PBE+U predicts that orthorhombic Eu2Ni5Zn5 (Pmmm) has a calculated E_CBM − E_VBM over the mesh k-points only (may exceed the true Eg, taken as 0 if below 0.1 eV) of 0.00 eV. r2SCAN meta-GGA predicts that Rb2Mn2Nb4O13 (C2/m) has a calculated E_CBM − E_VBM over the mesh k-points only (may exceed the true Eg, taken as 0 if below 0.1 eV) of 1.36 eV. PBE+U predicts that monoclinic Ca2Co2O5 (Cc) has a calculated E_CBM − E_VBM over the mesh k-points only (may exceed the true Eg, taken as 0 if below 0.1 eV) of 1.19 eV. r2SCAN meta-GGA predicts that KBe3MnF9 (P-6c2) has a calculated E_CBM − E_VBM over the mesh k-points only (may exceed the true Eg, taken as 0 if below 0.1 eV) of 4.31 eV.